First-principles data

In4Te2S (space group Pnnm, No. 58); r2SCAN+rVV10; modulus of rigidity (G) 15 GPa; Young modulus 39 GPa